Simulation summary

Crystal & Space group & System & Method & Remark & ¹⁷O A-tensor eigenvalue of smallest magnitude [MHz] & Oxygen-17 hyperfine interaction tensor eigenvalue with the middle absolute value [MHz] & Oxygen-17 hyperfine interaction tensor eigenvalue farthest from zero [MHz] & Core spin-polarisation contribution to A_iso(¹⁷O) [MHz] \\
\hline
α-quartz SiO2 & P3221 & vacancy of Si next to interstitial H, charge -2, spin 1/2, about C1 symmetry, nucleus: O with 1 Si at 1.64 Å, with the most spin & HSE & - & 88.4 & 91.4 & -316 & 115 \\
monoclinic HfO2 & P21/c & complex formed by F on the O site and the F interstitial, charge -1, spin 1/2, on the O site with 3 Hf at a mean 2.08 Å, about C1 symmetry, nucleus: O with 4 Hf at 2.13 to 2.23 Å, 2.23 Å from the atom with the most spin & HSE & - & 0.26 & -0.47 & -12.6 & 2.39 \\
monoclinic InGaZnO4 & P2/m & complex formed by a Ga antisite on the Zn site and N on the O site, Ga and Zn ordered in rows, charge +1, spin 1/2, on the O site with 2 Ga and 2 Zn at a mean 2.03 Å, about Cs symmetry, nucleus: O with 2 Ga at 1.89 to 2.17 Å and 2 Zn at 1.96 to 1.99 Å, 2.79 Å from the atom with the most spin, mean of 2 alike & HSE & - & -5.70 & -5.90 & -22.4 & 4.25 \\
α-quartz GeO2 & P3121 & H interstitial, charge 0, spin 1/2, about C1 symmetry, nucleus: O with 2 Ge at 1.73 to 1.79 Å, 1.79 Å from the atom with the most spin & HSE & this charge is never the stable one & -114 & -115 & -135 & 2.55 \\
anatase (TiO2) & - & Cu on the Ti site, charge 0, spin 3/2, about C2v symmetry, nucleus: O with 2 Ti at 1.88 to 1.96 Å and 1 Cu at 1.96 Å, 1.96 Å from the atom with the most spin, mean of 2 alike & HSE & a lower, rearranged state exists & -16.5 & -16.5 & -38.3 & 5.98 \\
monoclinic HfZrO4 & Pc & Cu on the Hf site, polar orthorhombic phase, Hf and Zr in alternate (001) planes, charge -1, spin 1, about C1 symmetry, nucleus: O with 1 Cu at 2.01 Å, 1 Hf at 2.04 Å and 1 Zr at 2.16 Å, 2.01 Å from the atom with the most spin, mean of 2 alike & HSE & - & -13.7 & -15.4 & -54.5 & 11.3 \\
alpha-Al2O3 & R-3c & interstitial Fe, charge -1, spin 1/2, about C1 symmetry, nucleus: O with 3 Al at 1.82 to 1.89 Å and 1 Fe at 1.86 Å, 1.86 Å from the atom with the most spin & HSE & this charge is never the stable one & 19.4 & 31.1 & 48.4 & -3.31 \\
monoclinic ZrO2 & - & C on the O site, charge +3, spin 1/2, on the O site with 3 Zr at a mean 2.09 Å, about C1 symmetry, nucleus: O with 1 C at 1.38 Å and 2 Zr at 2.21 to 2.23 Å, 1.38 Å from the atom with the most spin & HSE & - & 6.35 & 8.01 & -49.0 & 14.4 \\
beta-Ga2O3 & C2/m & Na on the Ga site, charge -1, spin 1/2, on the Ga site with 6 O at a mean 2.00 Å, about C1 symmetry, nucleus: O with 2 Ga at 1.90 to 2.05 Å and 1 Na at 2.28 Å, with the most spin & HSE & - & 75.6 & 78.5 & -314 & 111 \\
bixbyite In2O3 & Ia-3 & Si on In's site next to interstitial O, charge +2, spin 1/2, on the In site with 6 O at a mean 2.19 Å, about C1 symmetry, nucleus: O with 1 O at 1.32 Å and 3 In at 2.21 to 2.49 Å, 1.32 Å from the atom with the most spin & HSE & - & 27.3 & 31.5 & -157 & 50.1 \\